{"formula": "monoclinic MnO12V5", "sg": "Pm, #6", "xc": "r²SCAN+U, with HSE06's ε∞", "highest vibration at Γ, with the longitudinal shift [cm⁻¹]": 887, "largest principal refractive index": 2.90}
{"formula": "MoPO4", "sg": "Cmcm", "xc": "r²SCAN+U, with HSE06's ε∞", "highest vibration at Γ, with the longitudinal shift [cm⁻¹]": 1206}